{"compound": "amorphous SiO2 with 4.1 F per nm²", "system": "etch step (*O)SiF3 + CHF3(g) → *OCHF2 + SiF4(g) (CHF3 breaking the last Si-O back bond; once the site has reacted with 2 HF), at the Si that starts bonded to F at 1.56, F at 1.57, F at 1.57 and O at 1.60 Å, whose 1.60 Å bond breaks, 1.45 nm² cell", "method": "r²SCAN+rVV10", "remark": "one patch of a glass that a learned potential made; one site of one small amorphous model; the surface is metastable, as it has a lower form", "change in the cell's outward dipole (at the transition state, from the surface before the step) [e Å]": -0.50, "change in the cell's outward dipole (after the step, with any gaseous product gone, from the surface before the step) [e Å]": 0.13}
{"compound": "(2×1) Si0.5Ge0.5(100) with one hydrogen atom chemisorbed on each atom of the surface dimers", "system": "etch step (*Ge)(*Si)(*SiH)GeH + Cl2(g) → (*Ge)(*SiH)GeHCl + *SiCl (Cl2 breaking the Ge-Si back bond), Ge site, starting neighbours H 1.54 Å, Si 2.40 Å, Si 2.46 Å, Ge 2.44 Å, the 2.40 Å bond breaks, 1.22 nm² surface cell", "method": "r²SCAN+rVV10", "remark": "one random arrangement of the alloy", "change in the cell's outward dipole (after the step, with any gaseous product gone, from the surface before the step) [e Å]": -0.30}
{"compound": "Ge(100)-(2×1), with one Br on each dimer atom", "system": "etch step H(g) → H (on the site's neighbour Ge), with the surface's Ge-Ge parted (the first reaction of H• near the Ge-Ge back bond of (*Ge)2(*GeBr)GeBr), 1.28 nm² cell", "method": "r²SCAN+rVV10", "change in the cell's outward dipole (with the products adsorbed, from the surface before the step) [e Å]": -0.04}
{"compound": "OH/H-terminated Si(100)-(2×1) (one of each per dimer, all OH on the same side of the dimer row)", "system": "reaction O-H* + O-SiH3* → (O)2SiH2* + H2 (later ligand exchange; following O-H* + SiH3(NiPr2) → O-SiH3* + HNiPr2; the grafted Si is bonded to one O of the surface), simulation cell of area 1.18 nm²", "method": "r²SCAN+rVV10", "remark": "may be largely strain", "change in the cell's outward dipole (after the step, with any gaseous product gone, from the surface before the step) [e Å]": -0.10}
{"compound": "pristine AlN(11-20)", "system": "reaction B(C2H5)3(g) → B(C2H5)2* + C2H5* (dissociative adsorption; B(C2H5)2 goes to the N atom and C2H5 to the Al atom) at two bonded surface atoms (bare Al and bare N), simulation cell of area 1.07 nm²", "method": "r²SCAN+rVV10", "change in the cell's outward dipole (at the transition state, from the surface before the step) [e Å]": 0.22, "change in the cell's outward dipole (with the products adsorbed, from the surface before the step) [e Å]": 0.19}